solution-phase reaction HF + [TiOF(OH)3]²⁻ → H2O + [TiOF2(OH)2]²⁻ (solvent: water)
functional: ωB97M-V/C-PCM//B3LYP-D4 with no outer waters
remark: not checked against measurements, and ωB97M-V/SMD's mean absolute error on binding constants is 8.1 log units
base-10 logarithm of the equilibrium constant at 25 °C: 13.1

aqueous complexation reaction [Si(C2O4)(OH)4]²⁻ + C2H2O4 = [Si(C2O4)2(OH)2]²⁻ + 2 H2O, ligand, in any protonation state: oxalate
functional: DLPNO-CCSD(T)/CBS//B3LYP-D4 plus ωB97M-V/SMD solvation with no outer waters
remark: not checked against measurements, and ωB97M-V/SMD's mean absolute error on binding constants is 8.1 log units
base-10 logarithm of the equilibrium constant at 25 °C: 19.3

Ti(OH)4(H2O)2 + C4H4O4 = TiO(C4H2O4)(H2O)3 + 2 H2O (aqueous), ligand, in any protonation state: maleate
functional: DLPNO-CCSD(T)/CBS//B3LYP-D4 plus ωB97M-V/SMD solvation with no outer waters
remark: not checked against measurements, and ωB97M-V/SMD's mean absolute error on binding constants is 8.1 log units
base-10 logarithm of the equilibrium constant at 25 °C: 14.9

[Ti(H3SiO4)(OH)(H2O)4]²⁺(aq) + H4SiO4(aq) ⇌ [Ti(H3SiO4)2(H2O)4]²⁺(aq) + H2O, ligand, in any protonation state: silicate
functional: r2SCAN-D4/SMD//B3LYP-D4 with 12 explicit outer waters
remark: not checked against measurements, and ωB97M-V/SMD's mean absolute error on binding constants is 1.8 log units
base-10 logarithm of the equilibrium constant at 25 °C: -3.3

NbO(OH)3(H2O)2 + C5H8O2 = NbO(C5H7O2)(OH)2(H2O) + 2 H2O (aqueous), ligand, in any protonation state: acetylacetonate
functional: PBE0-D3(BJ)/SMD//B3LYP-D4 with 12 explicit outer waters
remark: not checked against measurements, and ωB97M-V/SMD's mean absolute error on binding constants is 1.8 log units
base-10 logarithm of the equilibrium constant at 25 °C: 8.8

solution-phase reaction H3PO4 + [Hf(OH)6]²⁻ → H2O + [Hf(HPO4)(OH)4(H2O)]²⁻ (solvent: water), ligand, in any protonation state: phosphate
functional: DLPNO-CCSD(T)/CBS//B3LYP-D4 plus ωB97M-V/SMD solvation with no outer waters
remark: not checked against measurements, and ωB97M-V/SMD's mean absolute error on binding constants is 8.1 log units
base-10 logarithm of the equilibrium constant at 25 °C: 22.1

the aqueous equilibrium [Hf(OH)2(H2O)6]²⁺ + C2H8O7P2 ⇌ [Hf(C2H6O7P2)(H2O)6]²⁺ + 2 H2O, ligand, in any protonation state: 1-hydroxyethane-1,1-diphosphonate
functional: r2SCAN-D4/SMD//B3LYP-D4 with no outer waters
remark: not checked against measurements, and ωB97M-V/SMD's mean absolute error on binding constants is 8.1 log units
base-10 logarithm of the equilibrium constant at 25 °C: 16.6

Ti(OH)4(H2O)2 + C4H6O5 = Ti(C4H3O5)(OH)(H2O)2 + 3 H2O (aqueous), ligand, in any protonation state: L-malate
functional: ωB97M-V/SMD//B3LYP-D4 with no outer waters
remark: not checked against measurements, and ωB97M-V/SMD's mean absolute error on binding constants is 8.1 log units
base-10 logarithm of the equilibrium constant at 25 °C: 10.5
standard Gibbs free energy change for the reaction at 25 °C: -60.0 kJ mol⁻¹